{"compound": "reaction [Sn(OH)4(H2O)2] + C3H4O4 ⇌ [Sn(C3H2O4)(OH)2(H2O)2] + 2 H2O in aqueous solution", "system": "ligand, in any protonation state: malonate", "method": "PBE0-D3(BJ)/SMD//B3LYP-D4 with 12 explicit outer waters", "remark": "not checked against measurements, and ωB97M-V/SMD's mean absolute error on binding constants is 1.8 log units", "log10 equilibrium constant (25 °C)": 6.8}
{"compound": "vapor-phase Pt(CO)2(PF3) splitting into neutral Pt(CO)2 and PF3 fragments", "method": "B2GP-PLYP-D3(BJ)//ωB97X-D3(BJ)", "remark": "not checked against measurements", "ΔE_diss(0 K) [eV]": 1.09}
{"compound": "HfO2", "system": "recoiling O atom, monoclinic baddeleyite structure, axes a < b < c, β = 99°, bonded to 3 Hf, 192-atom cell at 0 K, kicked about 3° off the line of one of its bonds, away from that neighbour, 33° from pointing at a bonded neighbour, 112° from the c axis, on a line that passes 1.0 Å from the O atom 2.3 Å ahead, one trajectory after a recoil of 29.7 eV", "method": "r2SCAN molecular dynamics", "kinetic energy of the primary knock-on atom at 2.97 fs [eV]": 25.34, "kinetic energy of the primary knock-on atom at 4.18 fs [eV]": 20.62, "kinetic energy of the primary knock-on atom at 5.45 fs [eV]": 15.12, "kinetic energy of the primary knock-on atom at 8.44 fs [eV]": 12.19, "kinetic energy of the primary knock-on atom at 12.98 fs [eV]": 9.46, "kinetic energy of the primary knock-on atom at 19.21 fs [eV]": 6.62}
{"compound": "InGaZnO4", "space_group": "P2/m", "system": "vacancy of O next to a vacancy of Zn, with its cations ordered, on the O site with 2 Ga + 2 Zn neighbours at a mean 1.99 Å, net spin 0 μB at charge +2 and 1 μB at charge +1, in a metastable form at charge +2", "method": "hybrid DFT (HSE06)", "remark": "may be a broken-symmetry spin state; one charge is never the lowest (negative U)", "ΔQ (+2/+1) [amu^½ Å]": 5.25, "max. atomic displacement, +2/+1 [angstrom]": 0.28}
{"compound": "a-Al2O3 slab with 7.2 surface OH per nm²", "system": "reaction OH* + tBuCOOH → O2CtBu* + H2O (tBuCOOH = pivalic acid), lateral cell area: 1.11 nm²", "method": "rev-vdW-DF2//r2SCAN+rVV10", "remark": "not checked against measurements; one patch of a glass that a learned potential made; the slab has a lower form", "energy of the adsorbed products relative to the separated reactants [eV]": -1.17, "ΔEr for non-interacting reactants going to non-interacting products, with the surface annealed [eV]": -0.44}
{"compound": "Ru(CH2CHCHCH2) on the (10-15) surface of ruthenium", "method": "RPBE//rev-vdW-DF2", "remark": "the same calculation in rev-vdW-DF2 missed its lab check", "formation energy E_f with respect to solid ruthenium and gaseous CH4 and H2 [eV]": 3.61}
{"compound": "a-InGaZnO (In:Ga:Zn = 3:1:1)", "system": "O atom (bonded to 4 In; 3.29 Å from the defect) at interstitial H (charge -1; as a hydroxyl; nearest metals In at 2.6 Å, In at 2.6 Å, In at 3.2 Å, Ga at 3.3 Å and Zn at 3.7 Å)", "method": "DFT (r2SCAN)", "remark": "not checked against measurements; a learned potential made the glass; metals trap two of the electrons, and in HSE06 such forms are almost never as stable as charge +1; without the cell's charged background, about 0.2 eV higher per unit of positive charge; with the core hole its sign may differ", "initial-state O 1s core-level binding energy shift relative to the O average in the defect-free film [eV]": -0.19, "initial-state O 1s core-level shift (CLS) from the same atom's binding energy in the pristine structure [eV]": 0.02}
{"compound": "a-InGaZnO (In:Ga:Zn = 1:3:2)", "system": "O atom (bonded to 1 In, 1 Ga and 1 Zn at 1.83 to 2.20 Å), no defects, quench #4", "method": "LAK on r2SCAN geometries", "remark": "such values missed their lab check; a learned potential made the glass", "nuclear quadrupole coupling constant C_Q of ¹⁷O [MHz]": 3.74}
{"compound": "4-atom Mo nanocluster on adsorbate-free beta-Mo2N(001)", "system": "lowest-energy non-flat-lying structure", "method": "DFT-PBEsol", "minimum Mo-Mo interatomic distance in the cluster [angstrom]": 2.33, "min. distance to a surface nitrogen atom [angstrom]": 2.08, "overall charge state of the cluster from Bader charge analysis [e]": 0.35, "cluster-projected net spin moment, Hirshfeld scheme [μ_B]": 0.0, "binding energy of the cluster to the surface, relative to the free cluster in the same frozen geometry (positive if bound) [eV]": 10.41}
{"compound": "complex of added H and an As dangling bond (back bonds to two Ga and one In) in the vicinity of the Al2O3–In0.5Ga0.5As(110) interface", "system": "in In0.5Ga0.5As, 1.0 Å from interface 2 (lower (110) face of In0.5Ga0.5As, against Al2O3)", "method": "hybrid DFT (HSE06)", "remark": "one site in one model; a lower structure may be missing; not checked against measurements", "final-minus-initial energy of the passivation reaction, exchanging atoms with molecular H2, at EF = Ev + Eg/2 of In0.5Ga0.5As [eV]": 0.12}
{"compound": "gas-phase reaction AuMe3(thf) → AuMe3 + THF", "system": "thf: tetrahydrofuran", "method": "a collision-limit estimate on ωB97M-V//PBE0-D3(BJ)", "remark": "not checked against measurements", "log10 k∞ (s⁻¹), upper bound, 200 °C": 9.7, "log10 k∞ (s⁻¹), upper bound, 300 °C": 11.2, "log10 k∞ (s⁻¹), upper bound, 400 °C": 12.3}
{"compound": "a-Si3N4 (NH2 areal density = 4.3 nm⁻², NH areal density = 4.3 nm⁻²)", "system": "etch step (*N)2(*NH)Si(NH2) + H2O(g) → (*N)2(*NH)Si(OH) + NH3(g) (H2O replacing NH2), scission of the 1.71 Å bond at the Si with starting Si-N bonds of 1.71, 1.71, 1.81 and 1.85 Å, in-plane cell area 1.16 nm²", "method": "HSE06-D3(BJ)//r2SCAN+rVV10", "remark": "not checked against measurements; its edge-sharing tetrahedra may be unusually reactive; one patch of a glass that a learned potential made; one site of one small amorphous model; other bonds change too; the surface is metastable, as it has a lower form", "ΔE_rxn with reactants and products at infinite separation [eV]": -0.07, "ΔE (separated reactants → adsorbed products) [eV]": -0.64}
{"compound": "hydrogenated amorphous SiCN with 39 atomic percent hydrogen (simulated as Si36N22C28H54)", "system": "one HF molecule", "method": "rev-vdW-DF2 on r2SCAN+rVV10 geometries", "remark": "not checked against measurements; the glass is a bond-switching model; for the intact gas, which may also react with the glass", "binding energy at the deepest site in the host (free gas as zero, negative if bound, median across 5 cells) [eV]": -0.74}
{"compound": "gas-phase dissociative ionization e⁻ + Si(NEtMe)(OMe)2 → Si(OMe)2 + NEtMe⁺ (rearranged) + 2 e⁻", "method": "r2SCAN-D4//ωB97X-D3(BJ)", "remark": "not checked against measurements", "thermochemical reaction threshold ΔE(0 K) [eV]": 7.34}
{"compound": "isolated Mo atom adsorbed at the B-type ledge of Ir(111) (triangular microfacet geometry)", "method": "transition-state theory on RPBE with r2SCAN+rVV10's prefactor", "remark": "the same calculation in r2SCAN+rVV10 missed its lab check on barriers", "hopping rate per path for step descent at 25 °C [s⁻¹]": 5000, "hopping rate per path for step descent at 100 °C [s⁻¹]": 300000, "hopping rate per path for step descent at 250 °C [s⁻¹]": 3.3e+07, "hopping rate per path for step descent at 400 °C [s⁻¹]": 4.4e+08}
{"compound": "gas-phase ligand exchange SiH3N(CH3)2 + SiH3N(CH3)2 → SiH2(N(CH3)2)2 + SiH4", "method": "ωB97M-V//ωB97X-D3(BJ)", "remark": "not checked against measurements", "enthalpy change from reactants to products at 298 K [kJ/mol]": -26.3, "ΔrG(100 °C, 1 bar) [kJ/mol]": -12.3, "ΔrG(200 °C, 1 bar) [kJ/mol]": -7.8, "ΔrG(300 °C, 1 bar) [kJ/mol]": -3.2, "ΔrG(400 °C, 1 bar) [kJ/mol]": 1.5}
{"compound": "a-SiO2 slab with 4.1 surface OH per nm²", "system": "full inhibitor layer of hexamethyldisilazane (bound by SiMe3(NHSiMe3) + H* → SiC3H9* + SiC3H11N), grafting density 2.8 molecules/nm², 1.45 nm² simulation cell", "method": "HSE06-D3(BJ)//r2SCAN+rVV10", "remark": "r2SCAN+rVV10 missed its lab check on layers' densities and losses; one patch of a glass that a learned potential made; the slab has a lower form", "mean reaction energy per molecule [eV]": -0.74, "reaction energy of putting back the most weakly held molecule [eV]": -0.47}
{"compound": "third transition state in the aqueous cleavage of the Si-O bond of Si(OH)2F-OSi(OH)3 (a cluster model of SiO2) by HF with acetic acid", "system": "3 further explicit waters, etchant at 1 mol/L, its parts already together, associative path; at this point: Si-O breaks", "method": "ωB97M-V/SMD//B3LYP-D4", "WBI of the Si–O bond to the leaving group": 0.23, "IAO atomic charge at the Si centre [e]": 2.00, "leaving-oxygen IAO charge [e]": -0.86}
{"compound": "the reaction AlI* → Al* + I* on Al-terminated Al3Ta(110)", "method": "rev-vdW-DF2", "remark": "the saddle has no imaginary mode on a rigid slab", "dTS(Al-I), breaking bond [angstrom]": 2.70, "net Bader charge of the adsorbate at the transition state [e]": -0.28, "zero-point energy contribution to the forward activation barrier [eV]": -0.02}
{"compound": "gaseous ReF", "system": "name: rhenium monofluoride", "method": "ωB97M-V without VV10//ωB97X-D3(BJ)", "remark": "not checked against measurements; a ground state's spin is unsure", "electronic contribution to the mean static polarizability [Å³]": 8.50}
{"compound": "clean Ge(001)-2×1 with −1.5% in-plane biaxial strain", "system": "reaction PH3(g) → PH2* + H* (dissociative adsorption) at the two atoms of one dimer (bare Ge and bare Ge), 2.48 nm² slab cell", "method": "rev-vdW-DF2//r2SCAN+rVV10", "remark": "not checked against measurements", "binding energy before reaction (negative if bound) [eV]": -0.83, "energy of the product relative to the separated reactants [eV]": -1.18}
{"compound": "monoclinic ZrO2", "space_group": "P21/c", "system": "S on O's site, on the O site with 3 Zr neighbours at a mean 2.09 Å, net spin 0 μB at charge 0 and 1 μB at charge -1", "method": "DD-r2SCAN", "ΔQ (0/-1) [amu^½ Å]": 1.78, "max. atomic displacement, 0/-1 [angstrom]": 0.18}
{"compound": "isolated Li atom on suspended pristine graphene", "method": "RPBE on r2SCAN+rVV10 geometries", "remark": "the same calculation in r2SCAN+rVV10 missed its lab check", "Eb at the lowest-energy site, relative to the free atom (positive = bound) [eV]": 1.03, "energy of the transition state for crossing the sheet, with the free atom as zero [eV]": 6.63}
{"compound": "loss of Br from Al(N(CH3)2)Br* to form Al(N(CH3)2)* and Br* on the mixed Al/Sc termination of Al3Sc(111)", "method": "r2SCAN+rVV10//rev-vdW-DF2", "remark": "the same calculation in rev-vdW-DF2 missed its lab check", "barrier height from the adsorbed reactant to the transition state [eV]": 0.42}